{"compound": "clean (110) surface of molybdenum in comparison with amorphous HfO2 bearing 6.7 OH per square nanometer", "system": "initial uptake of MoOF4 with no inhibitor, 10 Pa precursor partial pressure", "method": "transition-state theory on rev-vdW-DF2//r2SCAN+rVV10 (no better than guessing on published processes)", "remark": "this method missed its lab check on sticking probabilities; first steps on ideal surfaces, not a film's selectivity; one patch of a glass that a learned potential made; this approach missed its lab check on selectivity; uptake on HfO2 may be too high; uptake on Mo(110) may be too high", "log10 of the Mo(110)/HfO2 uptake rate ratio at 250 °C": 0.0, "log10 of the Mo(110)/HfO2 uptake rate ratio at 400 °C": 0.0, "log10 of the Mo(110)/HfO2 uptake rate ratio at 550 °C": 0.0}